Simulation summary

## ordered ZnTe0.25Se0.75 [I4mm, no. 107]
rVV10 results
conduction-band effective mass: 0.30 mₑ

## Mo2Ti [P-3m1, no. 164], (10-10) facet, d_slab = 7.6 Å
HSE06 hybrid DFT results
remark: doubtful: it includes the strain energy of another functional's geometry
surface formation energy: 2.99 J/m²

## KCuS [Pnma], Ni substituting for Cu, 1 in 8
r2SCAN+rVV10 results
computed energy gap between occupied and unoccupied states: 0.585 eV

## chalcopyrite CuAlS2 [I-42d], Hf substituting for Al, 1 in 10
r2SCAN+D3(BJ) results
total spin magnetic moment of the cell: 1 Bohr magnetons
maximum local spin moment: 0.448 Bohr magnetons